Calculated properties

* a-InGaZnO$_{4}$, Ga atom (neighbours O at 1.81, 1.82, 1.86 and 1.90 Å; nearest metal Zn at 3.09 Å; 2.46 Å from the defect) at interstitial H (charge +1; as a hydroxyl; nearest metals Ga at 2.5 Å, Ga at 2.6 Å, In at 2.6 Å, Ga at 2.9 Å and Zn at 3.1 Å): r²SCAN ΔSCF (remark: not checked against measurements; a learned potential made the glass; without the cell's charged background, about 0.2 eV higher per unit of positive charge) ΔE$_{B}$(Ga 2p) with respect to the pristine-film Ga average 0.36 eV
* a-Ga$_{2}$O$_{3}$, metal with a share of the trapped electrons at an O vacancy (charge 0): LAK ΔSCF on r²SCAN geometries (remark: not checked against measurements; a learned potential made the glass; some sites include a lasting rearrangement of the glass) average Ga 2p binding energy shift for 33 sites occupied by Ga, with respect to the Ga average in the defect-free film -0.30 eV, lowest Ga 2p chemical shift from the mean gallium binding energy in the defect-free film (33 sites where the atom is gallium) -0.96 eV, XPS binding-energy shift of Ga 2p from the gallium average in the defect-free film (highest value among 33 sites where the probed atom is Ga) 0.29 eV, intersite spread in the chemical shift of the Ga 2p photoelectron binding energy (1σ, restricted to the 33 sites where that atom is Ga) 0.32 eV, average Ga 2p binding energy shift of the 22 Ga atoms coordinated by 3 O, with respect to the Ga average in the defect-free film -0.25 eV, average Ga 2p binding energy shift of the 10 Ga atoms coordinated by 4 O, with respect to the Ga average in the defect-free film -0.39 eV
* amorphous 1:4:1 indium-gallium-zinc oxide, Ga atom (neighbours O at 1.84, 1.85 and 1.85 Å; H at 1.54 Å; nearest metal Zn at 2.90 Å; 1.54 Å from the defect) at an O vacancy holding one H (charge -1; as H on metal; the missing O was bonded to 1 In and 2 Ga; nearest metals Ga at 1.5 Å, In at 1.6 Å, Ga at 2.3 Å, Ga at 3.3 Å and Zn at 3.6 Å): r²SCAN ΔSCF (remark: not checked against measurements; a learned potential made the glass; metals trap two of the electrons, and in HSE06 such forms are almost never as stable as charge +1; without the cell's charged background, about 0.2 eV higher per unit of positive charge) ΔE$_{B}$(Ga 2p) with respect to the pristine-film Ga average -0.35 eV
* hexagonal GaN, $\mathrm{F_{N}}$-$\mathrm{H_{i}}$ associate, charge +1, atom: Ga with 3 N at 1.89 to 1.91 Å and 1 F at 1.93 Å, 1.9 Å from the defect: HSE06 ΔSCF on r²SCAN geometries (remark: such values missed their lab check, which had only other elements) Ga 2p XPS chemical shift relative to the defect-free host 1.04 eV
* pseudomorphic Al0.25Ga0.75N on GaN(0001), Ga atom (bonded to 1 H at 1.84 Å and 4 N at 1.98 to 2.04 Å; bonded to the added H; 4.2 Å into the Al0.25Ga0.75N from the interface at the Ga face (0001) of GaN) (the higher in binding energy of 2 such) at interstitial H (charge -1; 4.8 Å into the Al0.25Ga0.75N from the interface at the Ga face (0001) of GaN) in a stack: HSE06 ΔSCF (remark: atoms' shifts narrowly missed their lab check; one small model of the interface; the alloy is an ordered stand-in; includes this model's interface dipole) Ga 2p XPS chemical shift relative to the average binding energy inside defect-free GaN -0.58 eV
* Al$_{2}$O$_{3}$ on the cation-terminated In$_{0.5}$Ga$_{0.5}$As(001) surface, Ga atom (bonded to 3 As at 2.37 to 2.42 Å; 3.3 Å from the defect's centre; 3.9 Å into the In0.5Ga0.5As from the interface) at an As vacancy (charge +3; 1.9 Å into the In0.5Ga0.5As from the interface) in a stack: r²SCAN ΔSCF on HSE06 geometries (remark: atoms' shifts narrowly missed their lab check; one small model of the interface; the alloy is an ordered stand-in; includes a wider rearrangement of the stack; a bond of the stack has broken) Ga 2p XPS chemical shift relative to the average binding energy inside defect-free In$_{0.5}$Ga$_{0.5}$As 0.83 eV
* amorphous 2:3:1 indium-gallium-zinc oxide, Ga atom (neighbours O at 1.87, 1.90, 1.91, 1.98 and 2.05 Å; nearest metal Zn at 2.66 Å), defect-free, quenched sample 2: r²SCAN ΔSCF (remark: not checked against measurements; a learned potential made the glass) ΔE$_{B}$(Ga 2p) with respect to the pristine-film Ga average 0.22 eV
* zincblende GaAs (F$\bar{4}$3m, cubic), $\mathrm{Cl_{As}}$, charge 0, atom: Ga with 3 As at 2.40 to 2.44 Å and 1 Cl at 2.41 Å, 2.4 Å from the defect: HSE06 ΔSCF on r²SCAN geometries (remark: such values missed their lab check, which had only other elements; one k-point can split like atoms by about 0.3 eV) Ga 2p XPS chemical shift relative to the defect-free host 0.51 eV
* amorphous Ga-Zn-O with Ga:Zn = 2:1, Ga atom (with a share of the trapped electrons; neighbours O at 1.88, 1.89 and 1.92 Å; nearest metal Ga at 2.41 Å; 4.38 Å from the defect) at interstitial H (charge -1; as a hydroxyl; nearest metals Ga at 2.5 Å, Ga at 2.5 Å, Zn at 2.9 Å, Ga at 3.0 Å and Ga at 3.2 Å): r²SCAN ΔSCF (remark: not checked against measurements; a learned potential made the glass; metals trap two of the electrons, and in HSE06 such forms are almost never as stable as charge +1; includes a lasting rearrangement of the glass; without the cell's charged background, about 0.2 eV higher per unit of positive charge) ΔE$_{B}$(Ga 2p) with respect to the pristine-film Ga average -0.79 eV
* amorphous In-Ga oxide (In:Ga = 3:1), Ga atom (with a share of the trapped electrons; neighbours O at 1.88, 1.92 and 1.96 Å; nearest metal In at 2.78 Å; 1.61 Å from the defect) at an O vacancy (charge 0; the missing O was bonded to 2 In and 1 Ga; nearest metals Ga at 1.6 Å, In at 2.0 Å, In at 2.6 Å, In at 2.9 Å and In at 3.7 Å): r²SCAN ΔSCF (remark: not checked against measurements; a learned potential made the glass) ΔE$_{B}$(Ga 2p) with respect to the pristine-film Ga average -0.49 eV
* amorphous In-Ga-O with In:Ga = 1:1, Ga atom (with a share of the trapped electrons; neighbours O at 1.88, 1.88 and 1.94 Å; nearest metal Ga at 2.58 Å; 1.59 Å from the defect) at an O vacancy (charge 0; the missing O was bonded to 1 In and 2 Ga; nearest metals Ga at 1.5 Å, Ga at 1.6 Å, In at 2.3 Å, In at 3.5 Å and Ga at 3.6 Å): LAK ΔSCF on r²SCAN geometries (remark: not checked against measurements; a learned potential made the glass; includes a lasting rearrangement of the glass) ΔE$_{B}$(Ga 2p) with respect to the pristine-film Ga average -0.25 eV
* amorphous In-Ga-Zn oxide (In:Ga:Zn = 3:1:2), Ga atom (neighbours O at 1.83, 1.84, 1.87 and 1.89 Å; nearest metal Ga at 2.78 Å), defect-free, quenched sample 6: HSE06 ΔSCF on r²SCAN geometries (remark: not checked against measurements; a learned potential made the glass) ΔE$_{B}$(Ga 2p) with respect to the pristine-film Ga average 0.10 eV
* amorphous In-Ga-Zn oxide (In:Ga:Zn = 1:3:2), Ga atom (with a share of the trapped electrons; neighbours O at 1.85, 1.89 and 1.99 Å; nearest metal Ga at 2.53 Å; 1.61 Å from the defect) at an O vacancy (charge 0; the missing O was bonded to 3 Ga; nearest metals Ga at 1.4 Å, Ga at 1.6 Å, Ga at 3.3 Å, Zn at 3.3 Å and Zn at 3.3 Å): LAK ΔSCF on r²SCAN geometries (remark: not checked against measurements; a learned potential made the glass) ΔE$_{B}$(Ga 2p) with respect to the pristine-film Ga average -0.40 eV
* amorphous 1:1:2 indium-gallium-zinc oxide, Ga atom (neighbours O at 1.80, 1.82 and 1.86 Å; H at 1.68 Å; nearest metal Zn at 2.88 Å; 1.68 Å from the defect) at an O vacancy holding one H (charge +1; as H on metal; the missing O was bonded to 1 In, 1 Ga and 2 Zn; nearest metals Zn at 1.9 Å, Ga at 1.9 Å, In at 2.2 Å, Zn at 2.4 Å and In at 3.4 Å): r²SCAN ΔSCF (remark: not checked against measurements; a learned potential made the glass; without the cell's charged background, about 0.2 eV higher per unit of positive charge) ΔE$_{B}$(Ga 2p) with respect to the pristine-film Ga average 0.02 eV
* amorphous Ga-Zn oxide (Ga:Zn = 1:2), Ga atom (neighbours O at 1.84, 1.84, 1.85 and 1.86 Å; nearest metal Zn at 2.76 Å), defect-free, quenched sample 1: r²SCAN ΔSCF (remark: not checked against measurements; a learned potential made the glass) ΔE$_{B}$(Ga 2p) with respect to the pristine-film Ga average -0.05 eV
* amorphous Ga-Zn-O with Ga:Zn = 1:1, Ga atom (neighbours O at 1.81, 1.81, 1.83 and 1.88 Å; nearest metal Zn at 2.93 Å; 2.37 Å from the defect) at interstitial H (charge +1; as a hydroxyl; nearest metals Ga at 2.4 Å, Ga at 2.5 Å, Ga at 2.5 Å, Zn at 2.6 Å and Zn at 2.7 Å): r²SCAN ΔSCF (remark: not checked against measurements; a learned potential made the glass; without the cell's charged background, about 0.2 eV higher per unit of positive charge) ΔE$_{B}$(Ga 2p) with respect to the pristine-film Ga average 0.44 eV